Computed values

lautite (CuAsS), Br_{S} center, site fraction 1/8 / hybrid DFT (HSE06) / energy of substitution 1.0 eV